When a neutral As vacancy (site 1 of 3) in La2AgCu3As4 (P-4m2) (30-atom cell, from the pure elements) is calculated with HSE06 (remark: doubtful: it includes the strain energy of another functional's geometry), the formation energy is 0.52 eV.
We ran PBEsol on a neutral Co-on-Mo antisite in Mo2CoNi (P4/mmm) (32-atom cell, from the pure elements) and found that its formation energy is 0.41 eV.
We ran PBEsol on a neutral Hf-on-Pt antisite in Hf2Pt2AlSb (Fdd2) (24-atom cell, from the pure elements) and found that its formation energy is 6.58 eV.
We ran PET-OMat-S (machine-learned potential) on a neutral Sc vacancy in ScRhCoIn (F-43m) (32-atom cell, from the pure elements) and found that its formation energy is 3.75 eV.